CdAgCsS₂ [I4̄m2, #119] by HSE06 -> formation energy per atom -0.76 eV/atom
ScY₂La₃O₉ [P3m1, #156] by MACE-MPA-0+D3(BJ) (machine-learned potential) -> formation energy per atom -3.64 eV/atom
BiTaK₂Se₆ [R3, #146] by r²SCAN (remark: doubtful: the cells may differ in a second way, such as a distortion that only some of them made, so their differences needn't come from the stated change) -> formation energy per atom -0.69 eV/atom
Mg4ZrAg5 [P4/mmm] by PET-OMat-S (machine-learned potential) (remark: doubtful: it relaxed to a cell whose proportions differ from the given one's by over 8%) -> formation energy per atom -0.21 eV/atom
Al₆AgNiRu₂ [Amm2, #38] by BEEF-vdW (remark: doubtful: it includes the strain energy of another functional's geometry) -> formation energy per atom -0.45 eV/atom
ScZrFeGe2 [C2/m] by r2SCAN+rVV10 -> formation energy per atom -0.65 eV/atom
NpNi2Ge2 [I4/mmm] by SevenNet-l3i5 (machine-learned potential) (remark: not the ground state) -> formation energy per atom -0.26 eV/atom
Y₄SnS₇ [P3̄m1, #164] by rev-vdW-DF2 -> formation energy per atom -1.90 eV/atom
SnH₃Br [Cmc2₁, #36] by LDA -> formation energy per atom -0.16 eV/atom
CsAgF6 [R-3] by r2SCAN+rVV10+SOC -> formation energy per atom -1.57 eV/atom
ZnPb₂Te₃ [Immm, #71] by OFR2 (remark: doubtful: it includes the strain energy of another functional's geometry) -> formation energy per atom -0.33 eV/atom
GaZr₃C [Cmcm, #63] by LDA (remark: doubtful: it includes the strain energy of another functional's geometry) -> formation energy per atom -0.72 eV/atom